Computed values

* ordered WS1.5Se0.5 [#164], P-3m1-type order, 5% pairs of dissimilar atoms: GFN1-xTB (tight binding) (remark: doubtful: it relaxed to a cell whose proportions differ from the given one's by over 8%) relative energy vs. the P-3m1 ordering with 20% heteroatomic pairs 2.854 meV atom⁻¹